Computed values

Q: What does PBEsol on HSE06 geometries give for the (Mg_Zn + V_Zn) complex in zincite (ZnO) (charge 0, spin 1, about C1 symmetry, nucleus: Zn with 4 O at 1.94 to 2.00 Å, 3.97 Å from the atom with the most spin) (remark: the isotropic part lacks core polarization)?
A: The isotropic ⁶⁷Zn hyperfine coupling a is -7.78 MHz and the axial ⁶⁷Zn hyperfine coupling b (A∥ = a + 2b) is -1.07 MHz.

Task: estimate the r²SCAN on HSE06 geometries result for the (Li_Zn + H_i) complex in InGaZnO4 (P2/m, monoclinic) (Ga and Zn ordered in rows, charge +1, spin 1/2, about C1 symmetry, nucleus: Zn with 4 O at 1.93 to 1.98 Å, 2.53 Å from the atom with the most spin) (remark: the isotropic part lacks core polarization).
Answer: isotropic ⁶⁷Zn hyperfine coupling a -16.8 MHz and axial ⁶⁷Zn hyperfine coupling b (A∥ = a + 2b) 3.19 MHz

Q: What does r²SCAN on HSE06 geometries give for In on Si's site next to Zn on Si's site in diamond cubic Si (Fd-3m) (charge 0, spin 1/2, about Cs symmetry, nucleus: Zn with 3 Si at 2.32 to 2.38 Å and 1 In at 2.89 Å, part of the defect, 2.38 Å from the atom with the most spin) (remark: the cell is far too small for this state; the isotropic part lacks core polarization)?
A: The isotropic ⁶⁷Zn hyperfine coupling a is -8.44 MHz and the axial ⁶⁷Zn hyperfine coupling b (A∥ = a + 2b) is 6.21 MHz.